Computed values

Ga2SnO4 [Ama2] / TASK / calculated Eg^dir − Eg (TASK): 0.04 eV